DFT results

crystal & symmetry & case & method & remark & surface energy [J/m2] \\
\hline
(11-21)-oriented Mg$_2$Tl surface & P-62m & - & r2SCAN meta-GGA & - & 0.57 \\
(101)-oriented Cu$_4$TiTe$_4$ surface & I-42m & - & r2SCAN+rVV10 & may be polar & 0.69 \\
Ti2SnO6 & P42/mnm & (100) surface & r2SCAN+rVV10 & - & 1.27 \\
Sr3Sc4O9 & R3 & (10-17) surface & r2SCAN meta-GGA & - & 1.21 \\
(021)-oriented Sc$_3$BO$_6$ surface & Pnma & - & r2SCAN meta-GGA & - & 1.37 \\
MgZnSn2Sb4 & I-4 & (110) surface & r2SCAN+rVV10 & - & 0.80 \\
(101)-oriented Zr$_3$Os surface & I-42m & - & r2SCAN meta-GGA & - & 1.79 \\
(111)-oriented In$_2$SnTe surface & I-42d & - & r2SCAN meta-GGA & - & 0.46 \\
Ba(OH)I & P63mc & (10-10) surface & r2SCAN+rVV10 & - & 0.34 \\
(20-21)-oriented anti-NiAs-type NbN surface & - & - & r2SCAN meta-GGA & - & 2.47 \\
(111)-oriented Mg$_2$Pd surface & Fd-3m & - & r2SCAN meta-GGA & - & 1.00 \\
Sr6SnO8 & Fm-3m & (210) surface & r2SCAN meta-GGA & - & 0.99 \\